Calculated properties

Compound	Space group	Case	Functional	Remark	Result
V<sub>5</sub>Cu	P4/mmm, #123	lattice parameters set to Nb<sub>5</sub>Cu values	BLYP	-	density of electronic states g(E) within roughly 0.2 eV on either side of the Fermi level 1.613 states/eV per atom
Ta<sub>5</sub>Nb<sub>2</sub>	I4/mmm, #139	(001) plane strained biaxially by -1.5%	DFT-PBEsol	doubtful: the k-mesh, or the interpolation on it, may be too coarse	density of electronic states g(E) within roughly 0.2 eV on either side of the Fermi level 1.335 states/eV per atom
Fe<sub>3</sub>Zn	Immm, #71	-	WC	-	density of electronic states g(E) within roughly 0.2 eV on either side of the Fermi level 0.772 states/eV per atom; mean Fermi velocity ⟨v<sub>F</sub>⟩ 2.676 10⁵ m/s; electron spin polarization in an energy window around E<sub>F</sub> 2.31 %; largest on-site spin moment 2.241 Bohr magnetons
PuIr<sub>3</sub>B<sub>2</sub>	P6/mmm, #191	(0001) plane strained biaxially by +2.4%	HSE12s	-	density of electronic states g(E) within roughly 0.2 eV on either side of the Fermi level 0.283 states/eV per atom; electron spin polarization in an energy window around E<sub>F</sub> 37.52 %; largest on-site spin moment 5.079 Bohr magnetons; energy relative to the unstrained structure 25.71 meV/atom; average in-plane normal stress (+ tensile, − compressive) 12.25 GPa
TiW<sub>2</sub>Al<sub>2</sub>	P4/mbm, #127	-	MS-B86bl	-	density of electronic states g(E) within roughly 0.2 eV on either side of the Fermi level 0.365 states/eV per atom
Hf<sub>3</sub>Ti<sub>3</sub>CoSeS	P-6, #174	(0001) plane strained biaxially by -1.6%	HISS+SOC	-	density of electronic states g(E) within roughly 0.2 eV on either side of the Fermi level 0.401 states/eV per atom
TiAg<sub>3</sub>	I4/mmm, #139	-	DFT (r2SCAN)	-	density of electronic states g(E) within roughly 0.2 eV on either side of the Fermi level 0.583 states/eV per atom; mean Fermi velocity ⟨v<sub>F</sub>⟩ 3.527 10⁵ m/s; electron spin polarization in an energy window around E<sub>F</sub> 28.37 %; Hill shear modulus 41.51 GPa; isotropic Young's modulus in the Voigt–Reuss–Hill (VRH) scheme 111.0 GPa; single-crystal elastic constant C11 150.0 GPa
zirconium monotelluride (ZrTe)	P-6m2, #187	-	DFT-PBEsol	-	density of electronic states g(E) within roughly 0.2 eV on either side of the Fermi level 0.142 states/eV per atom
6R-TaS2	R3m	-1.5% biaxial strain in the (0001) plane	rev-vdW-DF2	-	density of electronic states g(E) within roughly 0.2 eV on either side of the Fermi level 0.556 states/eV per atom; energy relative to the unstrained structure 6.990 meV/atom; average in-plane normal stress (+ tensile, − compressive) -3.821 GPa
2H-tantalum ditelluride	P6<sub>3</sub>/mmc, #194	-	rVV10	-	density of electronic states g(E) within roughly 0.2 eV on either side of the Fermi level 0.996 states/eV per atom; ΔE vs. 1T structure -3.71 meV/atom
Sn3Be2Se4Te	R3m	on the lattice of Cd3Be2Se4Te	DFT (r2SCAN)	-	density of electronic states g(E) within roughly 0.2 eV on either side of the Fermi level 0.261 states/eV per atom
MoRh<sub>5</sub>	Cmmm, #65	-	DFT (r2SCAN)	-	density of electronic states g(E) within roughly 0.2 eV on either side of the Fermi level 0.758 states/eV per atom; Hill shear modulus 158.4 GPa; isotropic Young's modulus in the Voigt–Reuss–Hill (VRH) scheme 400.4 GPa; Poisson's ratio ν<sub>H</sub> in the Hill approximation 0.264; aggregate compressional wave velocity V<sub>P</sub> 6.388 km/s; speed of sound (shear waves, polycrystal) 3.618 km/s